MgZnGe$_{2}$O$_{6}$ in R3, No. 146 by LDA => m$_{h}$* (harmonic average over directions) 2.101 m₀, G$_{VRH}$ 88.43 GPa, aggregate Young's modulus Y (VRH) 230.8 GPa, elastic stiffness c11 382.6 GPa, elastic stiffness c12 160.5 GPa